RbCuTiPN [Pmm2] by DFT (PBEsol) -> RbCuTiN₂–RbCuTiP₂ mixing energy (P4̄m2 endmembers as reference) 13.82 meV atom⁻¹